According to r²SCAN, CaNi₃B₂ (calcium nickel boride) (P6/mmm) has a V_zz(Ca) of 5.68 ×10²¹ V/m², an EFG asymmetry parameter η at the Ca site of 0.00, a Ca quadrupolar coupling magnitude of 5.60 MHz, a highest ν_NQR(Ca) of 1.20 MHz, a V_zz(Ni) of 1.43 ×10²¹ V/m² and an EFG asymmetry parameter η at the Ni site of 0.00.

At the r2SCAN+U level, Fe7O2F14 (P-1) shows a V_zz(O) of -2.82 ×10²¹ V/m², an EFG asymmetry parameter η at the O site of 0.76, an O quadrupolar coupling magnitude of 1.74 MHz and a highest ν_NQR(O) of 0.480 MHz.